* N-covered Rh(100) at a coverage of 13.9 N atoms/nm², starting from the clean surface, surface unit cell of 1.15 nm²: r²SCAN+rVV10 (remark: a rebuilt layer, which a real surface needn't reach; from a provisional projection; its electronic state is in doubt; r2SCAN+rVV10's magnetism here may be an artefact) ⟨ICOHP⟩ of intact Rh–Rh back bonds, before modification, surface Rh sites taking up 1 added N -1.19 eV, mean ICOHP per intact Rh–Rh back bond in the modified surface, surface Rh carrying 1 added N -1.00 eV